Simulation summary

[BEEF-vdW] BaZn2Si2 (I4/mmm), (100) surface, 4.4 Å film: E_vac − EF = 3.33 eV
[r2SCAN] (110)-oriented Sr2PdNiAs4 surface (#38), 7.8 Å thick film: E_vac − EF = 3.70 eV
[r2SCAN+D3(BJ)-ATM] (110)-oriented Ta5Rh surface (#123), 9.2 Å thick film: E_vac − EF = 4.65 eV
[HSE06] (001)-oriented Co4PtNi8 surface (#12), 10.2 Å thick film: E_vac − EF = 3.86 eV
[PBEsol] TaAu, (101)-cut slab, ~12 Å thick ({111} of the parent cubic lattice), outermost Ta replaced by Zr: E_vac − EF = 4.24 eV
[HSE06] (11-20)-oriented BaPdAg2 surface (#166), 9.3 Å thick film: E_vac − EF = 3.25 eV
[HSE06] (110)-oriented ZrAu2Ga surface (#225), 9.3 Å thick film: E_vac − EF = 4.67 eV
[r2SCAN] MoRu2Ni (Imm2), (100) surface, 5.4 Å film: E_vac − EF = 4.44 eV
[HSE06] Y2Pt2In3 (C2/m), (001) surface, 20.3 Å film: E_vac − EF = 3.99 eV
[LDA] Ta2Pt (I4/mcm), (101) surface, 12.0 Å film: E_vac − EF = 4.33 eV
[N12] (110)-oriented Hf5C4N surface (#87), 10.3 Å thick film: E_vac − EF = 3.11 eV
[HSE12s] (001)-oriented Pd6CuGa5 surface (#10), 6.1 Å thick film: E_vac − EF = 4.61 eV
[OFR2] (111)-oriented ScRh3 surface (#221), 4.5 Å thick film: E_vac − EF = 4.43 eV
[optPBE-vdW] (001)-oriented Pt2NiCu3 surface (#141), 11.0 Å thick film: E_vac − EF = 5.45 eV
[HSE12s] ZrSnSe4, substitutional Ga impurity at the Sn site in a sheet, 16.7% Ga doping: E_vac − EF = 6.65 eV
[r2SCAN+D4] AsSeCl (P63mc), sheet, 5 layers (remark: doubtful): E_vac − EF = 7.04 eV
[PBEsol] Ta2VSi2 (P4/mbm), (100) surface, 9.7 Å film: E_vac − EF = 4.50 eV
[SG4] (110)-oriented Ru4GeSi3 surface (#123), 10.4 Å thick film: E_vac − EF = 4.80 eV
[HISS] (11-20)-oriented BaZn surface (#194), 11.5 Å thick film: E_vac − EF = 2.60 eV
[PBEsol] Hf2Zr2S5Te3, substitutional P impurity at the S site (site 3 of 5) in a sheet, 1 out of 15 (remark: doubtful): E_vac − EF = 5.31 eV
[HSE06] (001)-oriented ScPd surface (#63), 8.9 Å thick film: E_vac − EF = 3.80 eV
[WC] (001)-oriented La2BiTe surface (#141), 9.7 Å thick film (remark: doubtful): E_vac − EF = 3.33 eV
[BEEF-vdW] Ni2Zn2Ge (P-3m1), (10-10) surface, 6.8 Å film: E_vac − EF = 4.60 eV
[BLYP] MgLaZnIn2 (I-4m2), (100) surface, 9.0 Å film: E_vac − EF = 2.90 eV